Simulation summary

| Crystal | Space group | Functional | Perceptual lightness L* | a* (CIELAB colour) | Colour coordinate b* | C* (CIELAB color) |
|---|---|---|---|---|---|---|
| MoRh2Ir | Cmcm | r²SCAN | 85 | 1 | -3 | 3 |
| Pd6Ag5Al | Cmmm | r²SCAN | 82 | 0.00 | 6 | 6 |
| Sc3O2N | Immm | r²SCAN | 92 | -4 | 21 | 22 |
| LaPdPtZn | R3m | r²SCAN | 74 | 12 | -3 | 13 |
| Au4InSn2Bi | I4/mmm | r²SCAN | 93 | 1 | -1 | 2 |
| LaAgZnGa2 | I-4m2 | r²SCAN | 77 | 0.00 | -1 | 1 |
| ScAg3Zn2 | P6_3/mmc | r²SCAN | 80 | 6 | 10 | 11 |
| AsSe5 | Cm | r²SCAN+rVV10 | 71 | 1 | -5 | 5 |
| Mo9Se11 | P6_3/m | r²SCAN | 67 | -2 | -1 | 2 |
| Cu2Al3 | R-3m | r²SCAN | 89 | 2 | 2 | 3 |
| Ti6ZnAl | P4/mmm | r²SCAN | 79 | 0.00 | 3 | 3 |
| YRuZn2 | Pnma | r²SCAN | 78 | 2 | 2 | 3 |
| RhInSn2 | Cmcm | r²SCAN | 81 | 0.00 | 2 | 2 |
| Sc4MgPd2Zn | R-3m | r²SCAN | 65 | 6 | -5 | 8 |
| La4Ni2Zn3 | C2/m | r²SCAN | 81 | 0.00 | 0.00 | 1 |
| Na2RaSn | Pmmn | r²SCAN | 77 | -1 | 3 | 3 |